First-principles data

| Compound | Space group | Functional | Remark | Result | experiment |
|---|---|---|---|---|---|
| VCuO3 | R3c | hybrid DFT (HSE06) | - | theoretical Eg (direct) 1.42 eV | - |
| BiRh4Pm | F-43m | DFT (r2SCAN) | 4f levels left out | theoretical band gap 0.0 eV | - |
| PdMnLa2O6 | P2_1/c | DFT (r2SCAN) | - | ΔHf -2.6 eV per atom | - |
| U2O4BrCl3 | C2/m | r2SCAN+U | - | volume 36 Å3/atom | - |
| AgNaTe | Pnma | HSEsol | - | net spin moment 0.0 Bohr magnetons per atom | - |
| strontium dihydride (SrH2) | R-3m | HSEsol | - | theoretical Eg (direct) 3.30 eV; density ρ 3.17 g/cm^3; decomposition energy ΔEd (compound minus competing phases) 85 meV/atom | SrH2 (distorted PbCl2 type, Pnma): density = 3.27 g/cm³ |
| Cr2FeCsO8 | P-3 | r2SCAN+U | - | ΔHf -1.8 eV per atom | - |
| Fe4ZnCaLi4O10 | P1 | DFT (r2SCAN) | - | density ρ 3.70 g/cm^3; atomization energy per atom 4.83 eV per atom | - |
| HgHfB2O6 | R-3 | DD-r2SCANH with spin-orbit coupling | - | theoretical band gap 5.2 eV | - |
| La3Pt2Ge5 | Cmcm | DFT (r2SCAN) | - | ΔHf -1.0 eV per atom | - |
| NaB2H7 | C2 | hybrid DFT (HSE06) | - | theoretical Eg (direct) 7.19 eV | - |
| NbTaS2Br2 | Cm | optB86b-vdW | - | density ρ 6.23 g/cm^3; decomposition energy ΔEd (compound minus competing phases) 32 meV/atom | - |
| SiOBr2 | I-4 | hybrid DFT (HSE06) | - | theoretical band gap 6.1 eV | - |
| Sr15Ni3N2 | P-3m1 | DFT (r2SCAN) | - | density ρ 3.19 g/cm^3; atomization energy per atom 2.71 eV per atom | - |
| MoFeMgO4 | Imma | r2SCAN+U | - | site magnetic moment (max.) 3.76 Bohr magnetons | - |
| GaZnNi2 | P4/mmm | DFT (r2SCAN) | - | density ρ 8.92 g/cm^3; decomposition energy ΔEd (compound minus competing phases) 13 meV/atom; atomization energy per atom 3.72 eV per atom; density of states at the Fermi level 0.50 per eV per atom | - |